When RbBaPO<sub>4</sub> (space group Pnma, #62) is calculated with r2SCAN meta-GGA, the occupation n_4p per Rb atom is 6.0, the Rb 4p-band center vs. VBM (occupied states) is -8.77 eV, the occupation n_5p per Ba atom is 5.9, the Ba 5p-band center vs. VBM (occupied states) is -10.36 eV, the occupation n_3p per P atom is 1.1 and the P 3p-band center vs. VBM (occupied states) is -4.33 eV.
When In<sub>2</sub>Te<sub>3</sub> (space group I4<sub>1</sub>md, #109) is calculated with r²SCAN+rVV10, the elastic shear modulus is 7.4 GPa, the Young's modulus is 19.0 GPa, the Poisson's coefficient ν is 0.29, the ρ<sub>calc</sub> is 5.03 g/cc, the inverse volume compressibility is 14.7 GPa and the elastic anisotropy index Aᵁ is 4.6. Experiment gives In2Te3 (F-43m) a density of 5.78 g/cm³ (300 K).
When 12L-perovskite Ba<sub>4</sub>GdIr<sub>3</sub>O<sub>12</sub> is calculated with HSE06 hybrid DFT, the calculated E<sub>g</sub>^dir is 0.99 eV.
We ran r2SCAN meta-GGA on Mo<sub>2</sub>Sb<sub>3</sub> (space group C2/m, #12) and found that its formation energy from the elements is 0.0 eV atom⁻¹.
We ran r2SCAN meta-GGA on Sc5Co2Sn (space group I4/mcm) and found that its magnetic moment per atom is 0.0 μ_B/atom.
We ran r²SCAN+U on CuCo3(PO4)4 (space group Pm) and found that its E above hull is 82 meV per atom and its ρ<sub>calc</sub> is 3.78 g/cc.
We ran r²SCAN+rVV10 shifted to the HSE06 gap on BaSnS<sub>3</sub> (space group Cmcm, #63) and found that its long-wavelength limit of the optical refractive index n<sub>∞</sub> is 2.71, its clamped-ion dielectric permittivity ε(∞) is 7.37, its 589 nm refractive index is 2.91, its optical birefringence (λ → ∞) is 0.060, its Δn(589 nm) is 0.133 and its E<sub>onset</sub> (direct absorption, α = 1/μm) is 1.25 eV.
We ran r2SCAN meta-GGA on CaLa<sub>2</sub>MgNi (space group P4/mmm, #123) and found that its occupation n_5d per La atom is 2.6, its E<sub>F</sub>-referenced center of mass of the occupied La 5d partial DOS is -1.52 eV, its occupation n_4f per La atom is 0.2, its E<sub>F</sub>-referenced center of mass of the occupied La 4f partial DOS is -1.54 eV, its occupation n_3d per Ni atom is 8.9 and its E<sub>F</sub>-referenced center of mass of the occupied Ni 3d partial DOS is -2.49 eV.
We ran r2SCAN meta-GGA on TiNbMn2 (space group Fm-3m) and found that its bare Drude plasma energy is 5.49 eV, its lowest volume plasmon energy E<sub>p</sub> is 10.61 eV, its solar-weighted absorptance of an optically thick sample is 42 %, its T<sub>lum</sub> (film thickness 10 nm) is 12 % and its interband ε<sub>2</sub> averaged over 800–2500 nm is 21.
We ran r2SCAN meta-GGA on LaIrPtSn2 (space group P4/nmm) and found that its electronic density of states N(E<sub>F</sub>) with SO coupling is 0.60 per eV per atom.
When schmitterite (UTeO<sub>5</sub>) is calculated with r²SCAN+rVV10 shifted to the HSE06 gap, the E<sub>onset</sub> (direct absorption, α = 1/μm) is 3.97 eV, the calculated absorption threshold measured from the band-gap energy is 0.12 eV, the E<sub>onset</sub> (direct absorption, α = 10/μm) is 4.06 eV, the direct absorption coefficient at 589 nm is 0.00 per μm and the maximum theoretical PV efficiency for a 0.5-micrometer-thick absorber (direct absorption only) is 0.0 %.
We ran r²SCAN+rVV10 on TlAgTeO<sub>3</sub> (space group Iba2, #45) and found that its second-order elastic constant C<sub>11</sub> is 51.5 GPa, its second-order elastic constant C<sub>12</sub> is 23.1 GPa, its second-order elastic constant C<sub>13</sub> is 22.7 GPa, its second-order elastic constant C<sub>22</sub> is 62.5 GPa, its second-order elastic constant C<sub>23</sub> is 21.3 GPa and its second-order elastic constant C<sub>33</sub> is 44.8 GPa.
We ran r2SCAN meta-GGA on Ti2SnP (space group R3m) and found that its formation energy from the elements is -0.8 eV atom⁻¹.
When AgIrS<sub>2</sub> (space group P2/c, #13) is calculated with r2SCAN meta-GGA, the formation energy from the elements is -0.4 eV atom⁻¹.
When Y<sub>3</sub>RuPt<sub>2</sub>In<sub>2</sub>Sn (space group Amm2, #38) is calculated with r2SCAN meta-GGA, the plasma frequency ω<sub>p</sub> is 2.88 eV, the rms band velocity at the Fermi level is 3.33 ×10⁵ m/s, the ρλ is 22.5 ×10⁻¹⁶ Ω m², the smallest principal plasma frequency is 2.57 eV, the largest principal plasma frequency is 3.19 eV and the ρλ along the most favorable axis is 16.2 ×10⁻¹⁶ Ω m².
We ran r2SCAN meta-GGA on FeCoIr<sub>2</sub> (space group I4/mmm, #139) and found that its max. atomic-sphere spin moment m<sub>s</sub> is 3.12 μB.